Computed values

- CuNa2F4(010) [P21/c], slab thickness = 4.6 Å: DFT-r2SCAN magnetic moment per atom 0.14 μ_B/atom
- Cu3NiCo2(11-20) [P3m1], slab thickness = 3.7 Å: DFT-HSE06 magnetic moment per atom 0.84 μ_B/atom